Compound, Space group, Method, Remark, Result
tetragonal Gd5Sm2CaN8, "I4/mmm, tetragonal", DFT-r2SCAN, 4f moments left out, maximum local moment m_max 6.92 μ_B; spontaneous magnetization 1.59 T; absolute spin polarisation at the Fermi level 99 %; energy by which FM order is favored over the best competing order 23 meV per magnetic atom
MnRu2Ga3, P4/nmm, DFT-r2SCAN, -, maximum local moment m_max 3.46 μ_B; spontaneous magnetization 0.00 T; absolute spin polarisation at the Fermi level 0.00 %; energy by which FM order is favored over the best competing order -8 meV per magnetic atom
orthorhombic GdPb14NaS16, "Fmm2, orthorhombic", r2SCAN+rVV10, the magnetic order is undecided, maximum local moment m_max 6.98 μ_B; spontaneous magnetization 0.10 T; energy by which FM order is favored over the best competing order -2 meV per magnetic atom
orthorhombic MnScP, "Pnma, orthorhombic", DFT-r2SCAN, -, maximum local moment m_max 3.23 μ_B; spontaneous magnetization 0.75 T; absolute spin polarisation at the Fermi level 87 %; energy by which FM order is favored over the best competing order 17 meV per magnetic atom
monoclinic Ba4C2N5, "C2/m, monoclinic", r2SCAN+rVV10, -, maximum local moment m_max 0.33 μ_B; spontaneous magnetization 0.00 T; absolute spin polarisation at the Fermi level 0.00 %; energy by which FM order is favored over the best competing order -27 meV per magnetic atom
monoclinic Mn2Cu3Sr3O4Se3, "Pm, monoclinic", DFT-r2SCAN, -, maximum local moment m_max 3.69 μ_B; spontaneous magnetization 0.00 T; absolute spin polarisation at the Fermi level 10 %; energy by which FM order is favored over the best competing order -40 meV per magnetic atom
orthorhombic CrYB4, "Pbam, orthorhombic", r2SCAN+rVV10, -, maximum local moment m_max 1.63 μ_B; spontaneous magnetization 0.00 T; absolute spin polarisation at the Fermi level 0.00 %; energy by which FM order is favored over the best competing order -219 meV per magnetic atom
cubic BeIrTi2, "Fm-3m, cubic", DFT-r2SCAN, -, maximum local moment m_max 0.12 μ_B; spontaneous magnetization 0.06 T; absolute spin polarisation at the Fermi level 28 %
tetragonal Nb4Ru3O14, "P42/mnm, tetragonal", DFT-r2SCAN, the magnetic order is undecided, maximum local moment m_max 0.57 μ_B; spontaneous magnetization 0.10 T; absolute spin polarisation at the Fermi level 100 %; energy by which FM order is favored over the best competing order 4 meV per magnetic atom
CuMnPO4, Cmcm, r2SCAN+U, -, maximum local moment m_max 4.29 μ_B; spontaneous magnetization 0.00 T; energy by which FM order is favored over the best competing order -13 meV per magnetic atom
NaSr3Ge2Ta2O12, Pn-3m, DFT-r2SCAN, the magnetic order is undecided, maximum local moment m_max 0.20 μ_B; spontaneous magnetization 0.05 T; absolute spin polarisation at the Fermi level 99 %; energy by which FM order is favored over the best competing order 2 meV per magnetic atom
cubic WVTi2, "Fm-3m, cubic", r2SCAN+rVV10, -, maximum local moment m_max 1.95 μ_B; spontaneous magnetization 0.54 T; absolute spin polarisation at the Fermi level 1 %; energy by which FM order is favored over the best competing order 69 meV per magnetic atom